Computed values

We ran rev-vdW-DF2 on the band of the Si-H stretch of SiH bonded to three Si (one mode per cell) at the reacting site after the step SiH4(g) → SiH3* + H* (at neighbouring atoms of two dimers in one row (bare Si and bare Ge)) on bare Si(001) slab with the (2×1) reconstruction (computational cell 2.4 nm² in area) (remark: the product may have lower forms) and found that its vibrational frequency in the harmonic approximation is 2065 cm^-1.

When the band of the antisymmetric deformation of CH3 bonded to C (mixed with the scissor of CH2 bonded to C and N; antisymmetric deformation of CH3 bonded to N; 6 modes per cell) at the reacting site after the step O-H* + Hf(NEtMe)4 → O-Hf(NEtMe)3* + HNEtMe on amorphous SiO₂ slab bearing 4.1 OH per square nanometer of surface (computational cell 1.5 nm² in area) is calculated with r2SCAN+rVV10 (remark: such values missed their lab check in r2SCAN+rVV10; one small patch, and a learned potential made the glass; the product may have lower forms), the intensity-weighted band centre (harmonic) is 1480 cm^-1 and the vibrational wavenumber in the harmonic approximation with hydrogen exchanged for deuterium is 1062 cm^-1.